{"formula": "Ta₆CoGe₂", "sg": "P6̄2m, hexagonal", "xc": "DFT-PBE", "formation energy from the elements [eV per atom]": -0.3}
{"formula": "Cs₃PtI", "sg": "R3̄, rhombohedral", "xc": "DFT-PBE", "formation energy from the elements [eV per atom]": -0.6}
{"formula": "Mn2OSe", "sg": "P-4m2", "xc": "DFT-HSE06", "calculated lowest direct bandgap [eV]": 1.88, "calculated density [g/cm3]": 4.79}
{"formula": "KReCl6", "sg": "P42/m", "xc": "DFT-r2SCAN", "degree of spin polarisation of a current flowing in the best direction [%]": 0.0, "max. AM spin splitting [eV]": 0.00, "average altermagnetic spin splitting [eV]": 0.000, "energy by which the lowest altermagnetic ordering is favored over its best non-AM competitor [meV per magnetic atom]": -38.9}
{"formula": "Zr2TiAg", "sg": "P4/mmm", "xc": "optB86b-vdW", "calculated density [g/cm3]": 7.19, "E_compound − E_competing phases [meV per atom]": 140, "D(E_F) [per eV per atom]": 1.66}
{"formula": "Cr₂Be₃Ga", "sg": "R3̄m, rhombohedral", "case": "NM calculation", "xc": "DFT-r2SCAN", "calculated density [g/cm3]": 5.66, "cohesive energy E_c [eV per atom]": 3.55, "D(E_F) [per eV per atom]": 0.32}
{"formula": "AlSbSiO₆", "sg": "P312, trigonal", "xc": "DFT-r2SCAN", "calculated density [g/cm3]": 5.54, "E_compound − E_competing phases [meV per atom]": 87, "cohesive energy E_c [eV per atom]": 5.56}
{"formula": "PuNi", "sg": "Fd3̄m, cubic", "xc": "DFT-r2SCAN", "formation energy from the elements [eV per atom]": -0.2}
{"formula": "Bi₂TiO₅", "sg": "Cmc2₁, orthorhombic", "xc": "DFT-PBE", "mean atomic volume [Å3/atom]": 16}
{"formula": "K₂MnCl₅", "sg": "P4/mmm, tetragonal", "xc": "r2SCANh", "mean atomic volume [Å3/atom]": 29}
{"formula": "KMo₂Cl₇", "sg": "C2, monoclinic", "xc": "DFT-r2SCAN", "calculated electronic band gap [eV]": 2.1}
{"formula": "(NS₂Cl₄)₂(SO₄)", "sg": "P1, triclinic", "xc": "r2SCAN+D3", "formation energy from the elements [eV per atom]": -0.3}
{"formula": "MgZn2P2", "sg": "P42/nmc", "xc": "DFT-r2SCAN", "magnetization M [μ_B/atom]": 0.0}
{"formula": "FeBe₄Al", "sg": "F4̄3m, cubic", "case": "double counting: fixed, kelvin: 600", "xc": "PBEsol+DMFT at 600 K with a fixed double counting, paramagnetic", "energy gap from paramagnetic DMFT [eV]": 0.0, "mass renormalisation factor within DMFT": 1.5, "electronic specific heat coefficient γ per formula unit from dynamical mean-field theory [mJ/(mol K²)]": 15.2, "largest screened local moment along one axis from paramagnetic DMFT [Bohr magnetons]": 0.5, "largest single-axis instantaneous local moment from dynamical mean-field theory [Bohr magnetons]": 1.69}
{"formula": "LiHgCl₃", "sg": "I4̄m2, tetragonal", "xc": "r2SCAN+rVV10", "mean atomic volume [Å3/atom]": 24}
{"formula": "CoOsBe4", "sg": "P321", "xc": "DFT-r2SCAN", "maximum local magnetic moment [Bohr magnetons]": 1.34, "magnetisation μ_0M [T]": 0.10, "Fermi-level spin polarization magnitude [%]": 16, "energy of the lowest non-ferromagnetic order relative to the ferromagnetic state [meV per magnetic atom]": -10}
{"formula": "Ta₂VO₆", "sg": "Pnnm, orthorhombic", "xc": "DFT-r2SCAN", "calculated density [g/cm3]": 8.10, "E_compound − E_competing phases [meV per atom]": 45, "cohesive energy E_c [eV per atom]": 7.11}
{"formula": "CeRh₂P₂", "sg": "P4/nmm, tetragonal", "xc": "DFT-r2SCAN", "magnetization M [μ_B/atom]": 0.0}
{"formula": "Li5Fe3O8", "sg": "C2/m", "xc": "r2SCAN+U", "magnetization M [μ_B/atom]": 0.0}
{"formula": "CuFe₇O₁₂", "sg": "C2, monoclinic", "xc": "r2SCAN+U", "formation energy from the elements [eV per atom]": -1.5}
{"formula": "6H-SrMnO3", "sg": "P63/mmc", "experiment": "SrMnO3 (cubic perovskite, Pm-3m): ordered moment 2.6 μB (for Mn)", "xc": "r2SCAN+U", "maximum local magnetic moment [Bohr magnetons]": 2.51, "magnetisation μ_0M [T]": 0.00, "energy of the lowest non-ferromagnetic order relative to the ferromagnetic state [meV per magnetic atom]": -66}
{"formula": "MnB₂O₄", "sg": "Ama2, orthorhombic", "xc": "r2SCAN+U", "formation energy from the elements [eV per atom]": -2.5}
{"formula": "Ni₂PtO₄", "sg": "Cmmm, orthorhombic", "xc": "PBE+U", "formation energy from the elements [eV per atom]": -1.0}
{"formula": "K₄ScCr₂F₁₂", "sg": "Fdd2, orthorhombic", "xc": "r2SCANh", "calculated electronic band gap [eV]": 2.6}
{"formula": "Ca₂Co₂O₅", "sg": "Ima2, orthorhombic", "xc": "DFT-r2SCAN", "magnetization M [μ_B/atom]": 0.2}
{"formula": "NaNiF₄", "sg": "C2, monoclinic", "xc": "r2SCAN+U", "mean atomic volume [Å3/atom]": 12}
{"formula": "Ba₂PdIrO₆", "sg": "Fm3̄m, cubic", "xc": "DFT-r2SCAN", "calculated density [g/cm3]": 8.01, "cohesive energy E_c [eV per atom]": 4.94}
{"formula": "Li₄Sr₃Sb₄", "sg": "Immm, orthorhombic", "xc": "DFT-PBE", "magnetization M [μ_B/atom]": 0.0}
{"formula": "RaPtI6", "sg": "F-43m", "xc": "r2SCAN+rVV10", "calculated density [g/cm3]": 5.89, "E_compound − E_competing phases [meV per atom]": 52, "cohesive energy E_c [eV per atom]": 2.89}
{"formula": "AgTcO₄ (silver pertechnetate)", "sg": "I4̄2m, tetragonal", "xc": "DFT-HSE06", "calculated lowest direct bandgap [eV]": 2.37}
{"formula": "Cd₂FeOCl₅", "sg": "P2/m, monoclinic", "xc": "r2SCAN+U", "maximum local magnetic moment [Bohr magnetons]": 3.57, "magnetisation μ_0M [T]": 0.00, "energy of the lowest non-ferromagnetic order relative to the ferromagnetic state [meV per magnetic atom]": -327}
{"formula": "CsIBr", "sg": "I4/mmm, tetragonal", "xc": "DFT-HSE06", "calculated electronic band gap [eV]": 2.9}